Relaxed structures from a DFT study of these cases:
- MoO2Cl2 adsorbed on a full inhibitor layer of butanethiol (bound by BuSH → C4H9S* + H*; 4.4 per nm²) on bare NiSi(010), in the setting Pnma, whose b is the shortest axis
- the reaction [C4H9S]* + MoO2Cl2 → Cl* + [C4H9S]MoO2Cl at a full inhibitor layer of butanethiol (bound by BuSH → C4H9S* + H*; 4.4 per nm²) on bare NiSi(010), in the setting Pnma, whose b is the shortest axis
- the reaction MoO2Cl2 → MoOCl2* + O* at a full inhibitor layer of butanethiol (bound by BuSH → C4H9S* + H*; 4.4 per nm²) on bare NiSi(010), in the setting Pnma, whose b is the shortest axis
- MoO2Cl2 adsorbed on a full inhibitor layer of butanethiol (bound by BuSH → C4H9S* + H*; 4.4 per nm²), less one molecule per cell, on bare NiSi(010), in the setting Pnma, whose b is the shortest axis
- the reaction MoO2Cl2 → MoO2Cl* + Cl* at a full inhibitor layer of butanethiol (bound by BuSH → C4H9S* + H*; 4.4 per nm²), less one molecule per cell, on bare NiSi(010), in the setting Pnma, whose b is the shortest axis
- the reaction MoO2Cl2 → MoOCl2* + O* at a full inhibitor layer of butanethiol (bound by BuSH → C4H9S* + H*; 4.4 per nm²), less one molecule per cell, on bare NiSi(010), in the setting Pnma, whose b is the shortest axis
- the reaction MoO2Cl2 → MoO2Cl2* (between the inhibitors) at a full inhibitor layer of butanethiol (bound by BuSH → C4H9S* + H*; 4.4 per nm²), less one molecule per cell, on bare NiSi(010), in the setting Pnma, whose b is the shortest axis
- the reaction [C4H9S]* + MoO2Cl2 → Cl* + [C4H9S]MoO2Cl at a full inhibitor layer of butanethiol (bound by BuSH → C4H9S* + H*; 4.4 per nm²), less one molecule per cell, on bare NiSi(010), in the setting Pnma, whose b is the shortest axis

They can include metastable forms and reference structures, such as a clean host or a free molecule. Learned potentials proposed many of the starting structures, and made any amorphous part.

A slab (C20H50Ni40S5Si40), relaxed in r2SCAN+rVV10 with the first 32 atoms held:
155
Lattice="10.1792 0 0 0 11.0949 0 0 0 27.5" pbc="T T F"
Si 4.181 0.468 6
Si 9.271 0.468 6
Si 1.636 2.305 6
Si 6.726 2.305 6
Ni 5.048 3.819 6
Ni 10.138 3.819 6
Ni 2.503 4.502 6
Ni 7.593 4.502 6
Si 4.181 6.016 6
Si 9.271 6.016 6
Si 1.636 7.853 6
Si 6.726 7.853 6
Ni 5.048 9.367 6
Ni 10.138 9.367 6
Ni 2.503 10.049 6
Ni 7.593 10.049 6
Ni 2.586 1.045 7.674
Ni 7.676 1.045 7.674
Ni 0.041 1.728 7.674
Ni 5.131 1.728 7.674
Si 3.453 3.242 7.674
Si 8.543 3.242 7.674
Si 0.908 5.079 7.674
Si 5.998 5.079 7.674
Ni 2.586 6.593 7.674
Ni 7.676 6.593 7.674
Ni 0.041 7.276 7.674
Ni 5.131 7.276 7.674
Si 3.453 8.79 7.674
Si 8.543 8.79 7.674
Si 0.908 10.626 7.674
Si 5.998 10.626 7.674
Si 4.204 0.472 9.328
Si 9.299 0.456 9.324
Si 1.647 2.33 9.321
Si 6.701 2.343 9.295
Si 4.177 6.008 9.326
Si 9.26 5.997 9.314
Si 1.641 7.871 9.323
Si 6.71 7.864 9.316
Ni 10.126 9.371 9.349
Ni 7.567 10.038 9.344
Ni 2.519 10.056 9.326
Ni 5.018 3.819 9.37
Ni 10.131 3.819 9.355
Ni 2.494 4.503 9.399
Ni 7.579 4.503 9.362
Ni 5.024 9.375 9.364
Ni 7.657 1.02 10.858
Ni 2.636 1.078 10.98
Ni 5.121 1.716 11.038
Ni 0.09 1.751 11.043
Si 8.571 3.213 11.041
Si 0.874 5.142 11.028
Si 5.981 5.125 11.019
Ni 2.593 6.614 10.994
Ni 7.661 6.587 10.984
Ni 0.024 7.268 10.959
Ni 5.146 7.259 10.992
Si 8.496 8.73 10.994
Si 3.42 8.77 11.049
Si 0.991 10.664 10.96
Si 3.473 3.246 11.12
Si 5.923 10.635 11.075
Ni 10.059 9.418 12.384
Si 9.26 0.412 12.482
Si 6.751 2.347 12.495
Ni 7.54 10.06 12.492
Si 1.657 2.353 12.632
Ni 10.14 3.872 12.624
Ni 7.551 4.423 12.602
Ni 2.44 4.549 12.608
Si 9.17 5.993 12.63
Si 1.524 7.871 12.598
Si 6.753 7.946 12.643
Ni 4.966 9.302 12.627
Ni 2.373 10.004 12.626
Si 4.105 0.352 12.691
Ni 5.064 3.928 12.667
Si 4.096 6.055 12.689
H 9.304 6.689 13.941
H 1.464 7.263 13.948
H 7.04 7.297 13.948
S 7.69 0.82 14.001
H 4.362 1.089 13.964
H 1.867 1.737 13.95
S 4.197 7.759 14.222
S 1.118 4.622 14.424
S 6.264 4.783 14.393
S 1.432 10.361 14.621
H 2.93 0.979 15.421
H 2.792 3.209 15.45
H 6.196 2.597 15.503
H 9.444 0.756 15.573
C 8.408 1.092 15.688
C 1.792 3.527 15.747
H 6.023 7.156 15.69
H 3.554 10.465 15.732
H 1.162 2.639 15.833
C 5.939 3.622 15.777
C 4.952 7.31 15.826
C 2.653 11.08 15.778
H 8.4 2.172 15.857
H 4.854 3.65 15.923
H 4.497 6.352 16.088
H 7.683 10.334 16.477
H 5.176 9.298 16.58
C 7.67 0.302 16.749
H 6.616 0.602 16.784
H 9.972 5.001 16.864
H 2.315 5.275 16.888
C 4.674 8.371 16.877
H 3.6 8.582 16.919
H 7.721 3.914 16.961
C 6.642 4.082 17.046
C 1.815 4.311 17.051
C 2.134 0.099 17.198
H 1.236 0.73 17.205
H 6.517 5.166 17.153
H 3.568 1.631 17.649
C 0.428 4.549 17.634
H 1.824 10.212 17.577
H 2.426 3.759 17.78
H 10.159 3.577 17.881
H 9.341 0.111 18.083
C 8.316 0.49 18.12
C 3.186 0.717 18.118
H 4.044 0.037 18.194
H 6.158 2.307 18.175
H 6.221 7.652 18.2
H 8.392 1.562 18.338
C 6.096 3.393 18.294
H 4.412 5.895 18.282
C 5.165 7.943 18.262
H 5.028 3.624 18.39
H 0.834 6.435 18.605
C 0.457 5.442 18.865
C 4.347 6.811 18.872
H 3.291 7.087 18.929
H 5.126 8.812 18.926
H 7.48 9.81 19.037
C 7.545 10.884 19.229
H 6.523 0.173 19.303
H 9.642 5.567 19.298
H 1.818 1.75 19.442
C 2.648 1.04 19.504
H 7.893 3.571 19.497
C 6.83 3.821 19.557
H 1.112 5.031 19.639
H 6.755 4.902 19.7
H 4.685 6.575 19.883
H 2.272 0.142 20.002
H 3.416 1.48 20.144
H 8.026 11.023 20.199
H 6.421 3.335 20.445

A slab (C16Cl2H40MoNi40O2S4Si40), relaxed in r2SCAN+rVV10 with the first 32 atoms held:
145
Lattice="10.1792 0 0 0 11.0949 0 0 0 30" pbc="T T F"
Si 4.181 0.468 6
Si 9.271 0.468 6
Si 1.636 2.305 6
Si 6.726 2.305 6
Ni 5.048 3.819 6
Ni 10.138 3.819 6
Ni 2.503 4.502 6
Ni 7.593 4.502 6
Si 4.181 6.016 6
Si 9.271 6.016 6
Si 1.636 7.853 6
Si 6.726 7.853 6
Ni 5.048 9.367 6
Ni 10.138 9.367 6
Ni 2.503 10.049 6
Ni 7.593 10.049 6
Ni 2.586 1.045 7.674
Ni 7.676 1.045 7.674
Ni 0.041 1.728 7.674
Ni 5.131 1.728 7.674
Si 3.453 3.242 7.674
Si 8.543 3.242 7.674
Si 0.908 5.079 7.674
Si 5.998 5.079 7.674
Ni 2.586 6.593 7.674
Ni 7.676 6.593 7.674
Ni 0.041 7.276 7.674
Ni 5.131 7.276 7.674
Si 3.453 8.79 7.674
Si 8.543 8.79 7.674
Si 0.908 10.626 7.674
Si 5.998 10.626 7.674
Si 4.196 0.441 9.313
Si 9.276 0.462 9.332
Si 1.642 2.333 9.293
Si 6.69 2.343 9.3
Si 4.18 6.017 9.318
Si 9.259 6.032 9.345
Si 1.631 7.855 9.334
Si 6.736 7.873 9.314
Ni 5.03 9.352 9.333
Ni 10.118 9.363 9.349
Ni 2.5 10.031 9.335
Ni 5.017 3.83 9.4
Ni 10.132 3.838 9.363
Ni 2.489 4.511 9.365
Ni 7.584 4.51 9.395
Ni 7.577 10.044 9.368
Ni 2.61 1.026 10.929
Ni 7.607 1.051 10.902
Ni 5.105 1.66 11.041
Ni 0.123 1.762 11
Si 3.416 3.187 11.031
Si 8.559 3.175 11.035
Si 0.894 5.157 11.029
Si 5.979 5.164 11.034
Ni 2.613 6.609 10.999
Ni 7.664 6.647 11.012
Ni 0.021 7.304 11.034
Ni 5.157 7.289 10.971
Si 0.975 10.628 10.971
Si 5.953 10.556 11.041
Si 3.44 8.776 11.07
Si 8.53 8.832 11.106
Si 9.253 0.392 12.335
Ni 5 3.831 12.486
Ni 7.512 4.431 12.466
Si 4.136 0.311 12.569
Si 1.694 2.31 12.629
Si 6.682 2.317 12.635
Ni 10.151 3.817 12.581
Ni 2.451 4.477 12.588
Si 9.177 5.928 12.605
Si 4.127 5.954 12.632
Si 1.576 7.853 12.628
Ni 10.134 9.454 12.593
Ni 7.483 10.191 12.642
Si 6.813 8.008 12.66
Ni 4.968 9.276 12.719
Ni 2.428 10.013 12.67
H 1.966 1.697 13.949
H 9.28 6.538 13.952
H 1.67 7.224 13.963
H 7.26 7.471 13.968
S 7.282 0.846 14.206
S 4.392 7.448 14.29
S 1.124 4.634 14.381
S 1.026 10.313 14.406
H 6.269 6.022 14.864
H 9.709 7.948 15.105
H 5.151 1.362 15.175
H 10.11 2.077 15.264
C 5.474 6.499 15.442
H 5.59 9.946 15.358
H 2.322 2.854 15.535
H 4.109 4.843 15.469
C 6.063 0.925 15.596
H 1.996 8.437 15.588
C 1.464 3.487 15.773
C 1.173 9.123 15.796
C 0.247 2.659 16.137
H 5.928 7.235 16.11
C 10.059 8.372 16.052
C 4.67 5.451 16.191
C 5.795 10.647 16.178
H 6.476 1.613 16.336
H 6.316 4.083 16.321
H 8.655 5.989 16.301
H 9.592 3.328 16.383
H 9.28 9.069 16.381
H 1.749 4.152 16.595
H 3.718 11.002 16.574
H 9.187 0.285 16.722
H 0.869 6.596 16.724
H 1.456 9.739 16.655
H 6.69 10.28 16.694
H 3.929 5.929 16.842
H 1.377 1.074 17.035
C 5.592 4.546 17.005
H 4.098 8.566 17.01
H 4.298 2.805 17.076
C 0.061 7.251 17.068
C 4.604 10.671 17.133
C 0.524 1.711 17.298
C 8.97 6.432 17.251
C 9.494 0.841 17.613
H 8.149 7.055 17.62
H 6.175 5.154 17.705
C 4.823 3.474 17.763
C 4.34 9.315 17.77
H 4.774 0.325 17.914
H 8.645 1.454 17.931
H 9.12 5.62 17.967
H 0.382 7.667 18.028
H 0.824 2.283 18.182
H 5.216 8.963 18.321
H 9.704 0.124 18.409
H 5.489 2.866 18.38
H 4.073 3.919 18.419
H 3.503 9.356 18.469
O 1.942 5.346 18.964
O 1.898 7.897 20.001
Cl 4.783 6.41 20.113
Mo 2.519 6.342 20.201
Cl 1.903 5.513 22.211

A slab (C16Cl2H40MoNi40O2S4Si40), relaxed in r2SCAN+rVV10 with the first 32 atoms held:
145
Lattice="10.1792 0 0 0 11.0949 0 0 0 30" pbc="T T F"
Si 4.181 0.468 6
Si 9.271 0.468 6
Si 1.636 2.305 6
Si 6.726 2.305 6
Ni 5.048 3.819 6
Ni 10.138 3.819 6
Ni 2.503 4.502 6
Ni 7.593 4.502 6
Si 4.181 6.016 6
Si 9.271 6.016 6
Si 1.636 7.853 6
Si 6.726 7.853 6
Ni 5.048 9.367 6
Ni 10.138 9.367 6
Ni 2.503 10.049 6
Ni 7.593 10.049 6
Ni 2.586 1.045 7.674
Ni 7.676 1.045 7.674
Ni 0.041 1.728 7.674
Ni 5.131 1.728 7.674
Si 3.453 3.242 7.674
Si 8.543 3.242 7.674
Si 0.908 5.079 7.674
Si 5.998 5.079 7.674
Ni 2.586 6.593 7.674
Ni 7.676 6.593 7.674
Ni 0.041 7.276 7.674
Ni 5.131 7.276 7.674
Si 3.453 8.79 7.674
Si 8.543 8.79 7.674
Si 0.908 10.626 7.674
Si 5.998 10.626 7.674
Si 4.192 0.458 9.327
Si 9.277 0.477 9.347
Si 1.626 2.31 9.322
Si 6.695 2.33 9.309
Si 4.176 6.011 9.315
Si 9.269 6.012 9.326
Si 1.644 7.87 9.325
Si 6.73 7.878 9.307
Ni 5.024 9.359 9.328
Ni 2.499 10.047 9.338
Ni 5.02 3.824 9.397
Ni 10.134 3.822 9.358
Ni 2.489 4.502 9.373
Ni 7.588 4.498 9.388
Ni 10.125 9.372 9.351
Ni 7.577 10.048 9.362
Ni 7.614 1.04 10.918
Ni 2.607 1.033 10.964
Si 3.421 3.19 11.04
Si 8.59 3.181 11.035
Si 0.898 5.155 11.019
Si 5.972 5.172 11.011
Ni 2.622 6.626 10.993
Ni 7.678 6.626 10.972
Ni 0.045 7.303 10.995
Ni 5.149 7.292 10.966
Si 8.543 8.776 11.044
Si 5.941 10.579 11.03
Si 0.938 10.651 10.981
Ni 0.095 1.722 11.096
Ni 5.106 1.673 11.07
Si 3.437 8.794 11.059
Ni 7.54 4.481 12.423
Si 9.143 0.47 12.548
Ni 5.012 3.858 12.496
Ni 7.498 10.05 12.499
Si 4.164 0.315 12.62
Si 6.729 2.392 12.583
Ni 10.167 3.847 12.608
Ni 2.465 4.525 12.554
Si 9.208 5.962 12.586
Si 1.555 7.89 12.598
Ni 10.081 9.48 12.587
Ni 2.41 10.047 12.641
Si 1.695 2.342 12.655
Si 4.157 5.978 12.662
Si 6.782 7.92 12.652
Ni 4.98 9.287 12.702
H 9.31 6.582 13.933
H 7.088 7.227 13.93
H 1.61 7.254 13.931
H 2.011 1.747 13.973
S 7.653 1.057 14.155
S 4.324 7.617 14.208
S 1.209 4.655 14.4
S 1.017 10.335 14.384
H 2.932 3.14 15.228
H 9.831 7.89 15.189
H 8.533 2.952 15.324
H 2.1 8.497 15.503
H 6.016 2.911 15.641
H 6.234 7.249 15.643
C 7.992 2.063 15.663
C 2.107 3.689 15.686
C 5.165 7.05 15.744
H 0.722 2.066 15.802
H 5.015 5.967 15.774
C 1.271 9.155 15.765
H 4.291 9.689 16.038
C 0.024 8.365 16.103
H 8.637 1.446 16.291
C 6.679 2.39 16.346
H 2.541 4.468 16.324
H 8.99 5.883 16.44
H 9.411 9.042 16.443
C 1.203 2.775 16.485
H 6.176 1.46 16.634
H 1.588 9.785 16.601
H 1.127 6.663 16.798
H 5.831 9.492 16.849
H 0.402 3.364 16.949
C 4.761 9.267 16.936
H 3.51 7.507 17.05
C 4.574 7.753 16.957
H 2.742 1.395 17.057
C 0.293 7.285 17.145
H 7.389 4.197 17.273
C 9.251 6.402 17.368
C 1.971 2.002 17.549
C 6.898 3.267 17.577
H 4.888 4.082 17.625
H 0.529 0.394 17.743
H 8.383 6.992 17.68
H 5.074 7.346 17.844
O 8.063 10.654 17.782
H 9.432 5.648 18.138
H 0.61 7.743 18.089
H 2.502 2.702 18.205
H 3.094 9.783 18.227
C 4.177 9.929 18.177
H 4.365 11.006 18.189
H 7.586 2.759 18.262
C 5.592 3.577 18.294
C 1.061 1.108 18.377
H 5.113 2.66 18.645
H 0.306 1.698 18.905
H 1.62 0.543 19.124
H 4.603 9.504 19.087
H 5.756 4.223 19.158
O 6.961 8.605 19.288
Mo 7.87 10.028 19.346
Cl 9.88 9.566 20.283
Cl 6.835 0.485 20.634

A slab (C16H40Ni40S4Si40), relaxed in r2SCAN+rVV10 with the first 32 atoms held:
140
Lattice="10.1792 0 0 0 11.0949 0 0 0 27.5" pbc="T T F"
Si 4.181 0.468 6
Si 9.271 0.468 6
Si 1.636 2.305 6
Si 6.726 2.305 6
Ni 5.048 3.819 6
Ni 10.138 3.819 6
Ni 2.503 4.502 6
Ni 7.593 4.502 6
Si 4.181 6.016 6
Si 9.271 6.016 6
Si 1.636 7.853 6
Si 6.726 7.853 6
Ni 5.048 9.367 6
Ni 10.138 9.367 6
Ni 2.503 10.049 6
Ni 7.593 10.049 6
Ni 2.586 1.045 7.674
Ni 7.676 1.045 7.674
Ni 0.041 1.728 7.674
Ni 5.131 1.728 7.674
Si 3.453 3.242 7.674
Si 8.543 3.242 7.674
Si 0.908 5.079 7.674
Si 5.998 5.079 7.674
Ni 2.586 6.593 7.674
Ni 7.676 6.593 7.674
Ni 0.041 7.276 7.674
Ni 5.131 7.276 7.674
Si 3.453 8.79 7.674
Si 8.543 8.79 7.674
Si 0.908 10.626 7.674
Si 5.998 10.626 7.674
Si 4.189 0.459 9.327
Si 1.624 2.307 9.324
Si 6.695 2.329 9.311
Si 4.174 6.01 9.314
Si 9.273 6.008 9.324
Si 1.645 7.871 9.324
Si 6.731 7.882 9.305
Ni 5.023 9.361 9.326
Ni 10.127 9.372 9.346
Ni 2.497 10.047 9.34
Si 9.277 0.479 9.351
Ni 5.018 3.823 9.399
Ni 10.134 3.821 9.357
Ni 2.488 4.501 9.369
Ni 7.589 4.497 9.388
Ni 7.578 10.05 9.37
Ni 7.612 1.045 10.926
Ni 2.602 1.031 10.965
Si 3.414 3.193 11.042
Si 8.593 3.184 11.036
Si 0.901 5.146 11.024
Si 5.973 5.177 11.007
Ni 2.617 6.624 10.993
Ni 7.684 6.626 10.964
Ni 0.05 7.299 10.993
Ni 5.147 7.295 10.962
Si 8.562 8.774 11.039
Si 0.932 10.645 10.989
Si 5.934 10.584 11.028
Ni 0.091 1.72 11.103
Ni 5.101 1.675 11.07
Si 3.435 8.796 11.064
Ni 7.539 4.488 12.417
Ni 5.011 3.863 12.491
Ni 7.506 10.05 12.468
Si 4.16 0.314 12.62
Si 9.13 0.483 12.564
Si 6.725 2.399 12.575
Ni 10.165 3.85 12.619
Ni 2.464 4.519 12.571
Si 9.209 5.965 12.588
Si 1.551 7.892 12.596
Si 6.789 7.926 12.632
Ni 10.078 9.492 12.614
Ni 2.408 10.045 12.648
Si 1.693 2.34 12.654
Si 4.152 5.979 12.653
Ni 4.983 9.287 12.704
H 9.314 6.594 13.933
H 1.601 7.246 13.925
H 7.099 7.241 13.913
H 2.008 1.735 13.968
S 7.64 1.137 14.203
S 4.323 7.605 14.215
S 1.202 4.645 14.425
S 1.03 10.326 14.414
H 2.877 3.087 15.274
H 8.424 3.149 15.264
H 9.798 7.951 15.254
H 5.899 3.079 15.463
H 2.097 8.44 15.482
C 7.885 2.274 15.64
H 6.26 7.091 15.57
H 0.581 2.06 15.67
C 2.034 3.623 15.714
H 4.959 5.899 15.732
C 5.183 6.969 15.707
C 1.311 9.135 15.78
H 4.391 9.631 16.067
C 6.534 2.624 16.236
C 0.045 8.392 16.161
H 8.519 1.738 16.349
C 1.081 2.682 16.42
H 2.437 4.369 16.408
H 8.964 5.94 16.44
H 9.472 9.096 16.539
H 6.026 1.707 16.558
H 1.692 9.742 16.606
H 5.992 9.392 16.728
H 1.117 6.656 16.805
H 2.515 1.16 16.889
H 0.299 3.267 16.92
C 4.93 9.198 16.917
C 4.694 7.691 16.952
H 7.104 4.527 17.058
H 3.628 7.487 17.106
C 0.299 7.284 17.177
H 0.227 0.263 17.437
C 1.778 1.772 17.424
C 6.669 3.587 17.413
H 4.611 4.269 17.388
C 9.243 6.418 17.384
H 8.391 7.016 17.723
H 5.222 7.258 17.812
H 2.338 2.373 18.149
H 7.38 3.175 18.139
C 5.333 3.851 18.093
H 9.415 5.631 18.122
H 0.633 7.713 18.129
C 0.787 0.872 18.152
C 4.489 9.879 18.205
H 4.646 10.959 18.163
H 3.425 9.707 18.392
H 4.905 2.926 18.487
H 0.065 1.465 18.72
H 1.285 0.196 18.85
H 5.438 4.553 18.922
H 5.04 9.492 19.066

A slab (C16Cl2H40MoNi40O2S4Si40), relaxed in r2SCAN+rVV10 with the first 32 atoms held:
145
Lattice="10.1792 0 0 0 11.0949 0 0 0 30" pbc="T T F"
Si 4.181 0.468 6
Si 9.271 0.468 6
Si 1.636 2.305 6
Si 6.726 2.305 6
Ni 5.048 3.819 6
Ni 10.138 3.819 6
Ni 2.503 4.502 6
Ni 7.593 4.502 6
Si 4.181 6.016 6
Si 9.271 6.016 6
Si 1.636 7.853 6
Si 6.726 7.853 6
Ni 5.048 9.367 6
Ni 10.138 9.367 6
Ni 2.503 10.049 6
Ni 7.593 10.049 6
Ni 2.586 1.045 7.674
Ni 7.676 1.045 7.674
Ni 0.041 1.728 7.674
Ni 5.131 1.728 7.674
Si 3.453 3.242 7.674
Si 8.543 3.242 7.674
Si 0.908 5.079 7.674
Si 5.998 5.079 7.674
Ni 2.586 6.593 7.674
Ni 7.676 6.593 7.674
Ni 0.041 7.276 7.674
Ni 5.131 7.276 7.674
Si 3.453 8.79 7.674
Si 8.543 8.79 7.674
Si 0.908 10.626 7.674
Si 5.998 10.626 7.674
Si 9.286 0.45 9.313
Si 1.655 2.294 9.33
Si 6.694 2.326 9.318
Ni 10.139 3.82 9.347
Ni 2.505 4.485 9.344
Si 4.191 5.993 9.298
Si 9.253 6.025 9.342
Si 1.62 7.867 9.32
Si 6.739 7.882 9.315
Ni 10.111 9.356 9.343
Ni 2.494 10.054 9.344
Si 4.174 0.473 9.355
Ni 5.017 3.812 9.407
Ni 7.576 4.515 9.39
Ni 5.036 9.387 9.373
Ni 7.582 10.052 9.371
Ni 7.701 1.063 10.911
Si 0.945 5.132 10.945
Ni 2.628 6.594 10.936
Ni 5.141 7.295 10.929
Ni 0.075 1.738 10.956
Si 8.561 3.182 10.997
Si 5.972 5.179 11.018
Ni 7.664 6.661 11.023
Si 3.401 8.799 11.048
Si 0.916 10.618 10.983
Ni 2.573 1.017 11.072
Ni 5.101 1.679 11.084
Si 3.395 3.175 11.053
Ni 0.009 7.246 11.066
Si 8.559 8.812 11.068
Si 5.99 10.64 11.058
Ni 7.58 4.517 12.41
Si 6.727 2.453 12.546
Ni 4.99 3.857 12.474
Ni 10.133 3.885 12.512
Si 1.597 7.886 12.506
Ni 2.403 4.399 12.648
Si 4.104 5.924 12.602
Ni 4.976 9.298 12.592
Ni 10.106 9.443 12.607
Ni 7.593 10.164 12.553
Si 4.207 0.356 12.728
Si 9.464 0.529 12.731
Si 6.796 8.02 12.677
Ni 2.402 10.041 12.748
Si 1.551 2.182 12.783
Si 9.19 6.048 12.755
O 0.423 1.313 13.828
H 1.865 7.277 13.804
S 7.578 0.853 13.932
H 9.049 6.786 14.042
H 7.142 7.414 13.986
S 0.954 5.061 14.136
S 4.425 7.537 14.112
O 4.206 1.131 14.194
H 2.31 2.38 14.283
S 0.912 9.827 14.589
Mo 2.417 0.657 14.765
H 5.837 5.892 15.155
H 0.412 3.101 15.436
H 0.649 7.606 15.374
C 5.175 6.666 15.549
C 0.505 4.161 15.657
H 8.549 4.42 15.703
H 3.233 5.764 15.731
C 7.575 0.85 15.782
H 2.255 8.247 15.806
C 1.189 8.463 15.782
H 3.901 3.392 15.879
H 5.611 3.793 15.852
H 8.104 9.868 15.856
H 6.369 10.187 15.851
H 8.546 1.249 16.091
H 6.772 1.534 16.066
H 5.772 7.407 16.083
Cl 3.749 10.297 16.184
H 1.37 4.28 16.318
C 9.422 4.698 16.309
H 9.435 5.794 16.345
C 7.325 10.529 16.258
C 4.035 6.107 16.397
C 4.747 3.671 16.514
Cl 1.421 1.279 16.832
H 3.62 6.924 16.991
C 0.652 8.848 17.149
H 9.742 8.95 17.099
H 4.945 2.827 17.178
C 4.436 4.94 17.297
H 1.054 9.817 17.456
H 9.375 3.052 17.697
C 9.287 4.142 17.725
H 7.134 4.115 17.834
H 0.792 6.79 17.801
H 7.494 8.277 17.809
C 7.295 10.439 17.781
H 5.282 5.229 17.927
H 5.828 8.861 17.94
H 3.603 4.741 17.98
H 6.596 0.091 18.171
C 1.026 7.79 18.186
C 6.86 9.055 18.245
H 8.284 10.686 18.184
H 10.134 4.494 18.324
H 2.11 7.818 18.338
C 7.976 4.545 18.378
H 7.852 5.632 18.381
H 6.912 8.959 19.331
H 7.916 4.199 19.412
H 9.41 7.937 19.393
C 0.314 8.011 19.513
H 0.535 9.004 19.911
H 0.62 7.275 20.259

A slab (C16Cl2H40MoNi40O2S4Si40, net moment 2 μB), relaxed in r2SCAN+rVV10 with the first 32 atoms held:
145
Lattice="10.1792 0 0 0 11.0949 0 0 0 30" pbc="T T F"
Si 4.181 0.468 6
Si 9.271 0.468 6
Si 1.636 2.305 6
Si 6.726 2.305 6
Ni 5.048 3.819 6
Ni 10.138 3.819 6
Ni 2.503 4.502 6
Ni 7.593 4.502 6
Si 4.181 6.016 6
Si 9.271 6.016 6
Si 1.636 7.853 6
Si 6.726 7.853 6
Ni 5.048 9.367 6
Ni 10.138 9.367 6
Ni 2.503 10.049 6
Ni 7.593 10.049 6
Ni 2.586 1.045 7.674
Ni 7.676 1.045 7.674
Ni 0.041 1.728 7.674
Ni 5.131 1.728 7.674
Si 3.453 3.242 7.674
Si 8.543 3.242 7.674
Si 0.908 5.079 7.674
Si 5.998 5.079 7.674
Ni 2.586 6.593 7.674
Ni 7.676 6.593 7.674
Ni 0.041 7.276 7.674
Ni 5.131 7.276 7.674
Si 3.453 8.79 7.674
Si 8.543 8.79 7.674
Si 0.908 10.626 7.674
Si 5.998 10.626 7.674
Si 9.256 0.405 9.264
Si 4.172 0.463 9.348
Si 1.697 2.315 9.313
Si 6.697 2.33 9.32
Ni 10.144 3.838 9.321
Ni 2.496 4.5 9.346
Si 4.171 6.006 9.311
Si 9.263 6.027 9.35
Si 1.622 7.857 9.335
Si 6.739 7.869 9.327
Ni 5.019 3.82 9.402
Ni 7.578 4.526 9.384
Ni 10.114 9.344 9.36
Ni 5.033 9.376 9.378
Ni 2.493 10.049 9.351
Ni 7.57 10.037 9.374
Ni 0.064 1.732 10.74
Ni 7.713 1.077 10.933
Ni 5.128 7.289 10.926
Si 3.402 3.17 11.034
Si 8.569 3.206 10.973
Si 0.923 5.078 11.005
Si 5.974 5.187 11.013
Ni 2.588 6.594 10.989
Ni 7.678 6.654 11.039
Si 0.925 10.645 10.994
Ni 2.584 1.028 11.102
Ni 5.117 1.675 11.059
Ni 0.021 7.233 11.089
Si 3.384 8.807 11.078
Si 8.592 8.814 11.095
Si 5.994 10.626 11.058
Ni 7.551 4.485 12.422
Ni 5.003 3.841 12.452
Si 9.333 0.595 12.595
Si 6.726 2.415 12.578
Ni 10.109 3.837 12.59
Si 4.083 5.89 12.602
Si 1.571 7.93 12.561
Ni 4.982 9.253 12.602
Ni 10.114 9.548 12.642
Ni 7.586 10.157 12.557
Si 4.244 0.331 12.699
Ni 2.409 4.32 12.661
Si 9.188 5.983 12.741
Si 6.83 8.018 12.686
Ni 2.41 10.1 12.782
Si 1.714 2.105 12.881
O 0.129 1.73 13.435
H 1.787 7.315 13.874
S 7.501 0.825 13.985
H 9.101 6.702 14.045
H 7.19 7.433 14
S 4.423 7.508 14.098
O 4.503 0.974 14.202
S 1.022 4.958 14.225
H 2.326 2.045 14.342
S 1.07 10.106 14.688
H 5.953 5.907 15.047
Mo 2.9 0.434 15.149
H 0.531 2.932 15.473
C 5.268 6.639 15.479
H 0.319 7.991 15.478
C 0.652 3.986 15.723
H 3.443 5.53 15.689
H 2.069 8.171 15.744
C 7.362 0.806 15.824
C 1.102 8.661 15.843
H 6.731 9.866 15.816
H 4.519 3.321 15.867
H 8.702 4.24 15.903
H 6.364 1.196 16.032
H 6.172 3.908 16.02
H 5.841 7.396 16.015
H 8.475 10.064 15.961
H 8.127 1.477 16.22
H 1.547 4.074 16.345
C 4.189 5.999 16.343
C 7.511 10.467 16.294
C 9.61 4.528 16.448
Cl 4.104 9.902 16.402
H 9.63 5.623 16.451
C 5.256 3.702 16.581
H 3.676 6.792 16.894
Cl 2.268 1.46 17.137
H 5.472 2.901 17.291
C 4.724 4.936 17.3
C 0.848 9.102 17.272
H 10.073 9.633 17.347
H 1.626 9.803 17.583
C 7.384 10.356 17.811
H 9.594 2.923 17.887
C 9.563 4.018 17.886
H 5.497 5.369 17.944
H 0.063 7.196 17.918
H 8.1 8.303 17.866
H 6.339 8.47 17.904
H 3.905 4.635 17.961
H 1.796 7.369 18.121
H 6.492 10.901 18.135
H 7.423 4.131 18.18
C 0.845 7.904 18.218
C 7.275 8.905 18.261
H 8.244 10.841 18.288
H 0.295 4.342 18.4
C 8.337 4.51 18.64
H 8.283 5.602 18.634
H 7.287 8.819 19.349
H 8.348 4.182 19.68
C 0.635 8.324 19.666
H 9.862 8.846 19.785
H 1.428 9.002 19.99
H 0.631 7.463 20.336
